PBEsol predicts that tetragonal WTiLi2O6 [P4/mmm] (remark: doubtful: the gap is so narrow that the bands may be inverted) has a mean electron effective mass of 0.26 m_e.
PBE predicts that tetragonal WO3 (tungsten trioxide) [P-421m] (biaxial ε_∥ = +1%, (001) plane) (remark: doubtful) has a mean electron effective mass of 0.42 m_e. Measurements on unstrained WO3 (P21/c) find an electron mass of 0.9 m_e (298 K, approximate value).
PBEsol predicts that hexagonal GaBNAs [P-6m2] has a mean electron effective mass of 0.29 m_e.
PBE+D3(BJ) predicts that monoclinic AlB5P6 [Cm] (+1.6% [100] uniaxial strain) has a mean electron effective mass of 0.34 m_e.
PBE predicts that rhombohedral TaLi2AsO6 [R3] (+2.4% biaxial strain in (0001), no Poisson relaxation) has a mean electron effective mass of 0.66 m_e.
GFN1-xTB (tight binding) gives monoclinic ordered WS1.5Se0.5 [Cm] (at 1 gigapascals) (remark: doubtful) a mean electron effective mass of 0.68 m_e.
PBE gives orthorhombic CaHfO3 [Pnma] (+1.5% biaxial strain in the (100) plane) a mean electron effective mass of 0.81 m_e.
PBEsol predicts that tetragonal Sr2AlNbO6 (strontium aluminum niobate) [P4/mmm] (biaxial ε_∥ = -3%, (100) plane) (remark: doubtful) has a mean electron effective mass of 0.39 m_e.
LDA (VWN) gives BiSH [P4/nmm] a mean electron effective mass of 0.15 m_e.
mBJ predicts that BaCaHf2O6 [I4mm] has a mean electron effective mass of 0.74 m_e.
PBEsol gives monoclinic In2Cu3ScO6 [C2/m] a mean electron effective mass of 0.62 m_e.
PW91 predicts that a two-dimensional (2D) nanosheet of Zr3Cl4F2 (uniaxially strained in-plane by +0.75%, normal to a shortest lattice vector) (remark: doubtful) has a mean electron effective mass of 1.17 m_e.